## GaSc₂B₃Sb₆ in P3m1, trigonal
r2SCAN meta-GGA results
density of states within about 0.4 eV of the Fermi level: 0.679 states/eV per atom

## α-copper(I) gallium oxide
DFT (PBEsol) results
lowest optical phonon at the zone centre (negative if imaginary): 130.6 cm⁻¹
mean electronic relative permittivity: 5.934
long-wavelength refractive index (mean over directions): 2.436

## Ga₆PNAs₃Sb in Cm, monoclinic, biaxial ε_∥ = -0.5%, (010) plane
DFT (PBEsol) results
theoretical band gap: 0.00 eV

## FeCoMn2 in F-43m
DFT (PBEsol) results
net moment: 1.69 μB per atom